DFT results

With ωB97M-V/SMD//B3LYP-D4 with no outer waters, we obtain for the [RuO₂(C₃H₃O₄)(OH)(H₂O)] species in an aqueous medium (trigonal bipyramidal, triplet, ligand bound by 1 carboxyl O, protonated at carboxyl O; ligand, in any protonation state: malonate) a Wiberg bond order of the Ru–O(carboxyl) bond of 0.44, a minimum Ru=O Wiberg bond order of 1.49, a highest Ru–oxo Wiberg bond order of 1.50, a WBO(Ru–OH) of 0.70 and a Wiberg index of the ruthenium–water bond of 0.27.